First-principles data

At the HSE06 level, Nb2TiVS2O6 (Amm2, #38) shows an average DOS within approximately ±0.4 eV of the Fermi level of 0.083 states/eV per atom, a near-EF spin polarization of -5.37 % and a maximum spin magnetic moment on a single atom of 1.691 μB.

At the r2SCAN level, a neutral Ce-site vacancy in CePd2Ge2 (I4/mmm, #139) (cell size N_atoms = 25) shows an average DOS within approximately ±0.4 eV of the Fermi level of 0.983 states/eV per atom, a near-EF spin polarization of 39.76 %, a total magnetization of the cell of 4.548 μB and a maximum spin magnetic moment on a single atom of 0.964 μB.

According to WC, a neutral Cu-site vacancy in TiRhCu2 (P4/mmm, #123) (cell size N_atoms = 32) has an average DOS within approximately ±0.4 eV of the Fermi level of 0.865 states/eV per atom.

According to PBEsol, URuB4 (Cmmm, #65) has an average DOS within approximately ±0.4 eV of the Fermi level of 0.923 states/eV per atom.

According to rev-vdW-DF2, a substitutional Cd impurity at the Zn site in Ca3Pt7Zn2 (C2/m, #12) (1 in every 6 substituted) has an average DOS within approximately ±0.4 eV of the Fermi level of 0.519 states/eV per atom.

At the HISS level, a neutral He interstitial in Ru5Rh7 (P2/m, #10) (cell size N_atoms = 24) shows an average DOS within approximately ±0.4 eV of the Fermi level of 0.669 states/eV per atom.

According to LDA, HfZr2NbS8 (C2/m) has an average DOS within approximately ±0.4 eV of the Fermi level of 0.305 states/eV per atom.

At the PBEsol level, HfTa2WSi2 (Fmm2, #42) shows an average DOS within approximately ±0.4 eV of the Fermi level of 0.611 states/eV per atom, a VRH shear modulus G of 113.2 GPa, a Hill Young's modulus EH of 289.4 GPa, a Poisson's ratio (Voigt–Reuss–Hill average) of 0.279, a longitudinal sound velocity vl (polycrystalline) of 5.211 km/s and a vt (polycrystal) of 2.887 km/s.

At the r2SCAN level, a neutral In-site vacancy in Zr4InGeN2 (P-6m2, #187) (cell size N_atoms = 32) shows an average DOS within approximately ±0.4 eV of the Fermi level of 0.468 states/eV per atom.

According to PBEsol, Y5TeSe5 (C2/m, #12) has an average DOS within approximately ±0.4 eV of the Fermi level of 0.353 states/eV per atom, a VRH shear modulus G of 37.07 GPa, a Hill Young's modulus EH of 93.52 GPa, a Poisson's ratio (Voigt–Reuss–Hill average) of 0.262, a longitudinal sound velocity vl (polycrystalline) of 4.508 km/s and a vt (polycrystal) of 2.562 km/s.

At the SOGGA level, a neutral In-site vacancy (site 1 of 4) in In4Ga2P3Sb3 (P1, #1) (cell size N_atoms = 36) shows an average DOS within approximately ±0.4 eV of the Fermi level of 0.251 states/eV per atom.

At the v2-sregTM level, La3GeSe2 (C2/m) shows an average DOS within approximately ±0.4 eV of the Fermi level of 0.365 states/eV per atom.

At the LDA level, Ta4Ir5 (I4/mmm, #139) shows an average DOS within approximately ±0.4 eV of the Fermi level of 0.658 states/eV per atom.

According to TM, Y substituting for Sc in LaScZn4 (F-43m) (1 in 4) has an average DOS within approximately ±0.4 eV of the Fermi level of 0.662 states/eV per atom.

At the PBEsol level, a neutral Co vacancy in CaCoMnGe2 (I-4m2) (25-atom cell) shows an average DOS within approximately ±0.4 eV of the Fermi level of 0.593 states/eV per atom, a near-EF spin polarization of -16.66 %, a total magnetization of the cell of 12.41 μB and a maximum spin magnetic moment on a single atom of 2.404 μB.

According to HISS, a substitutional Pt impurity at the vanadium site in VIr3 (Pm-3m, #221) (1 in every 8 substituted) has an average DOS within approximately ±0.4 eV of the Fermi level of 0.383 states/eV per atom.